DFT results

compound & space group & method & result \\
\hline
orthorhombic Yb(SeO3)Cl & Pnma, #62 & r2SCAN meta-GGA & nearest neighbours (Se–O) 1.67 Å; nearest neighbours (Yb–O) 2.16 Å; nearest neighbours (Yb–Cl) 2.67 Å \\
tetragonal Rh2AuGe & P4/mmm, #123 & r2SCAN meta-GGA & nearest neighbours (Rh–Ge) 2.52 Å; nearest neighbours (Rh–Au) 2.88 Å \\
triclinic Hg4InBr & P-1, #2 & r2SCAN meta-GGA & nearest neighbours (Hg–Hg) 3.02 Å; nearest neighbours (Hg–In) 3.02 Å; nearest neighbours (In–Br) 3.06 Å \\
La6Sb3As2P & C2/m & r²SCAN+rVV10 & nearest neighbours (La–P) 3.07 Å; nearest neighbours (La–As) 3.10 Å; nearest neighbours (La–Sb) 3.23 Å \\
orthorhombic CaAu2Al5 & Immm, #71 & r2SCAN meta-GGA & nearest neighbours (Au–Al) 2.52 Å; nearest neighbours (Ca–Au) 3.15 Å \\
BaYF5 & P4/mmm & r2SCAN meta-GGA & nearest neighbours (Y–F) 2.29 Å; nearest neighbours (Ba–F) 2.73 Å \\
orthorhombic ZnNi2O3(O2) & Pmmn, #59 & r²SCAN+U+rVV10 & nearest neighbours (O–O) 1.32 Å; nearest neighbours (Zn–O) 1.92 Å; nearest neighbours (Ni–O) 1.93 Å \\
rhombohedral Mn3Sn2V(PO4)6 & R3, #146 & r²SCAN+U & nearest neighbours (P–O) 1.50 Å; nearest neighbours (Mn–O) 1.82 Å; nearest neighbours (V–O) 1.83 Å; nearest neighbours (Sn–O) 2.08 Å \\
tetragonal Mg4Ga2Bi & I-4m2, #119 & r2SCAN meta-GGA & nearest neighbours (Mg–Ga) 2.82 Å; nearest neighbours (Mg–Bi) 3.06 Å \\
trigonal Na6OTe2 & P-3m1, #164 & r2SCAN meta-GGA & nearest neighbours (Na–O) 2.27 Å; nearest neighbours (Na–Te) 3.25 Å \\
Sr2Cu3Au & Fmmm & r2SCAN meta-GGA & nearest neighbours (Cu–Cu) 2.42 Å; nearest neighbours (Cu–Au) 2.59 Å; nearest neighbours (Sr–Cu) 3.21 Å; nearest neighbours (Sr–Au) 3.26 Å \\
trigonal PmRhTeO6 & P-31c, #163 & r2SCAN meta-GGA & nearest neighbours (Te–O) 1.94 Å; nearest neighbours (Rh–O) 2.04 Å; nearest neighbours (Pm–O) 2.37 Å \\
monoclinic Zn5Ga6Al & C2/m, #12 & r2SCAN meta-GGA & nearest neighbours (Zn–Ga) 2.64 Å; nearest neighbours (Ga–Al) 2.70 Å \\
monoclinic In2USe3 & C2/m, #12 & r²SCAN+rVV10 & nearest neighbours (U–Se) 2.81 Å; nearest neighbours (In–Se) 3.09 Å \\
LaPdPtAl & P-6m2 & r2SCAN meta-GGA & nearest neighbours (Pt–Al) 2.58 Å; nearest neighbours (Pd–Al) 2.65 Å; nearest neighbours (La–Pt) 3.09 Å \\
rhombohedral Ba4PuRu3O12 & R-3m, #166 & r²SCAN+U & nearest neighbours (Ru–O) 1.96 Å; nearest neighbours (Pu–O) 2.18 Å; nearest neighbours (Ba–O) 2.80 Å \\
orthorhombic ordered LaGa1.5Al2.5 & Ibam, #72 & r2SCAN meta-GGA & nearest neighbours (Ga–Al) 2.53 Å; nearest neighbours (La–Ga) 3.29 Å \\
Na2NpN3 & C2/m & r2SCAN meta-GGA & nearest neighbours (Np–N) 2.00 Å; nearest neighbours (Na–N) 2.42 Å \\
rhombohedral Rb3Tl3ZnF8 & R-3m, #166 & r2SCAN meta-GGA & nearest neighbours (Zn–F) 2.08 Å; nearest neighbours (Rb–F) 2.73 Å; nearest neighbours (Tl–F) 2.73 Å \\
tetragonal RaYCuCoO5 & P4/nmm, #129 & r²SCAN+U & nearest neighbours (Co–O) 1.78 Å; nearest neighbours (Cu–O) 1.97 Å; nearest neighbours (Y–O) 2.40 Å; nearest neighbours (Ra–O) 2.77 Å \\
Lu4SiSe3 & I4/mmm & r2SCAN meta-GGA & nearest neighbours (Lu–Si) 2.70 Å; nearest neighbours (Lu–Se) 2.81 Å \\
triclinic C14H16Cl2GaNP2S2 & P-1, #2 & r²SCAN+rVV10 & nearest neighbours (H–C) 1.08 Å; nearest neighbours (C–C) 1.39 Å; nearest neighbours (N–P) 1.58 Å; nearest neighbours (P–S) 2.07 Å; nearest neighbours (Ga–Cl) 2.19 Å \\
hexagonal MoNiCu & P-6m2, #187 & r2SCAN meta-GGA & nearest neighbours (Ni–Cu) 2.38 Å; nearest neighbours (Mo–Mo) 2.51 Å \\
monoclinic Co3O2F4 & C2/m, #12 & r²SCAN+U & nearest neighbours (Co–O) 1.73 Å; nearest neighbours (Co–F) 1.96 Å \\